Calculated properties

wurtzite ZnO alloyed with Be at 41.7% of the cation sites, stress-free, Zn28Be20O48 SQS supercell, one configuration | r2SCAN+rVV10 | mean basal-plane Born effective charge of Zn (⊥ c) 2.00 e | average Born effective charge of Zn, ∥ c 2.09 e | mean basal-plane Born effective charge of Be (⊥ c) 1.92 e | average Born effective charge of Be, ∥ c 1.95 e | mean basal-plane Born effective charge of O (⊥ c) -1.97 e | average Born effective charge of O, ∥ c -2.03 e
tetragonal (P42/nmc) ZrO2 with Zn on 3.12% of the cation sites and W on 3.12% of the cation sites, stress-free, one quasi-random Zr30ZnWO64 cell | r2SCAN+rVV10 | mean Born dynamical charge of Zn 2.50 e | mean Born dynamical charge of Zr 5.43 e | mean Born dynamical charge of W 6.87 e | mean Born dynamical charge of O -2.69 e